DFT results

Within LAK, ZrSnO4 (P-421m) (remark: doubtful: it includes the strain energy of another functional's geometry) is found to have an energy difference ΔE with respect to the I41md ordered configuration of -0.258 meV per atom.